Computed values

Crystal & Symmetry & System & Theory & Remark & Result \\
\hline
RbZr6O12 & R-3 & - & r2SCAN & - & enthalpy of formation -3.4 eV per atom \\
Ba24Ir(BO3)8P7 & P-3m1 & - & r2SCAN & - & optical dielectric constant calculated with r2SCAN 5.01 \\
Ta19Pt3Zn8 & Cm & (100) slab & r2SCAN & - & surface energy 2.3 J m⁻² \\
MgAl6SiAs8 & P-421m & (110) slab & r2SCAN & - & surface energy 0.8 J m⁻² \\
TbFeSi & P4/nmm & compare: mixture & PBEsol & 4f levels left out & GGA-PBEsol atomic volume 17.19 Å^3/atom; E_f (PBEsol) -0.690 eV per atom \\
CsPd3S4 & P6/mmm & - & r2SCAN & - & enthalpy of formation -0.6 eV per atom \\
Mn3MoO6 & R3 & - & HSE06 & - & maximum local magnetic moment 4.21 μB; magnetisation μ0M 0.00 T; magnetic energy difference ΔE = E_other − EFM (lowest-energy other order) -39 meV per magnetic atom \\
β-cristobalite-like carbon dioxide & - & - & r2SCAN & - & magnetic moment per atom 0.0 μ_B/atom \\
ReTcO6 & Fm-3m & (100) slab & r2SCAN & - & r2SCAN molecular adsorption energy of H2 -0.17 eV \\
La2CuInSe5 & Cmc21 & - & r2SCAN+rVV10 & - & mass per unit volume 6.53 g/cm³; cohesive energy of the solid 4.69 eV per atom; electronic density of states at the Fermi level N(EF) 0.039 per eV per atom \\
Li2PtAl2 & R-3m & - & PBEsol & - & mass per unit volume 6.17 g/cm³; formation energy with respect to competing phases -13 meV atom⁻¹; electronic density of states at the Fermi level N(EF) 0.26 per eV per atom \\
KAg23YNi7F48 & P-1 & - & r2SCAN+U & - & V/N 14 Å^3/atom \\
Ag7Bi8As9 & Pm & - & r2SCAN+rVV10 & - & V/N 24 Å^3/atom \\
orthorhombic BVO & - & - & an optimally tuned hybrid (PBE-based, with a spin-orbit correction) & - & theoretical direct–fundamental bandgap difference (optimally tuned hybrid functional) 0.00 eV \\
Nb4O5 & P42/nmc & - & HSE06 & - & theoretical minimum direct band gap 0.90 eV \\
Pb3ZnTi4O12 & R3 & (10-14) slab & r2SCAN & - & surface energy 0.6 J m⁻² \\
Sc2Zr3WN6 & C2/m & - & r2SCAN & - & magnetic moment per atom 0.0 μ_B/atom \\
Hf24Ti7OsO64 & Cm & - & HSE06 & - & theoretical band-gap energy 2.3 eV \\
MnIn15Te7Se16Cl & Cm & - & r2SCAN+rVV10 & - & mass per unit volume 4.87 g/cm³; cohesive energy of the solid 3.24 eV per atom \\
Be12BC7 & R-3 & - & r2SCAN & - & mass per unit volume 2.48 g/cm³; formation energy with respect to competing phases 221 meV atom⁻¹; cohesive energy of the solid 5.30 eV per atom \\
Sc3ZrP4 & Pm-3m & - & r2SCAN+rVV10 & - & mass per unit volume 3.92 g/cm³; formation energy with respect to competing phases -1 meV atom⁻¹; cohesive energy of the solid 5.79 eV per atom; electronic density of states at the Fermi level N(EF) 0.21 per eV per atom \\
K3Er2(PO4)3 & C2/c & - & r2SCAN & 4f moments left out & magnetic moment per atom 0.0 μ_B/atom \\
bismuth iron garnet & Ia-3d & - & r2SCAN+rVV10, with faces that a learned potential relaxed and DFT didn't & - & 5 nm particle formation energy from slabs optimized with a machine learning potential rather than DFT -1.472 eV per atom \\
LiCaB9 & P4/mmm & - & r2SCAN & - & elastic shear modulus 94 GPa; Young's modulus E 233 GPa \\